DFT results

Within GGA-PBEsol, Y3TaO7 (Cmme) is found to have an E − E(C2221) of 236.2 meV per atom. PtOS (P3m1) was studied in rVV10, where its theoretical density equals 9.085 g/cc, its avg. NN distance rNN equals 2.248 Å, its a equals 3.413 Å, its lattice parameter c equals 4.406 Å and its avg. NN distance at the S site (6 neighbors) equals 2.627 Å. Within GGA-PBE, Fe3N (P6322) is found to have an avg. NN distance rNN of 1.913 Å, an a of 4.674 Å, a lattice parameter c of 4.325 Å and an avg. NN distance at the Fe site (2 neighbors) of 1.913 Å. In experiments on it, a = 4.693, c = 4.371 Å (ε). Within r²SCAN, RhPt (R-3m) is found to have a mean atomic volume of 15 Å³/atom. Within PBE+D3(BJ), AlB2Sb3 (P3m1) is found to have a mean atomic volume of 20 Å³/atom. Within GGA-PBEsol, ordered Ge0.25Si0.75O2 (P3m1) is found to have a ΔHf of -2.3 eV per atom. cubic BaSnO3 (+2% (111) biaxial strain, out-of-plane dimension fixed) was studied in PET-OMAD-S (machine-learned potential), where its E(ε) − E(0) equals 11.65 meV per atom and its average in-plane stress (σxx + σyy)/2 (tensile > 0) equals 6.330 GPa. KNaCrF6 (P63mc) was studied in PBE+U, where its a equals 5.755 Å and its lattice parameter c equals 9.303 Å. Within GGA-PBEsol, a sheet of GaS (uniaxial Δa/a0 = -0.8%, with a the shortest lattice vector) is found to have an E_vac − E_VBM of 6.3 eV. Within GGA-PBE, ordered Mg0.75Zn0.25O (Pm-3m) (strained +0.75% in shear between [001] and [110]) is found to have an E(ε) − E(0) of 0.222 meV per atom and a stress in shear of 0.946 GPa. Within GFN1-xTB (tight binding), ordered Sn0.5Ge0.5 (P2/c) is found to have a mean atomic volume of 20 Å³/atom. Within GGA-PBEsol, Au5Ag2 (R-3m) (+0.75% equibiaxial strain in (0001)) is found to have an electronic density of states near the Fermi level (within about 0.2 eV) of 0.292 states/eV per atom.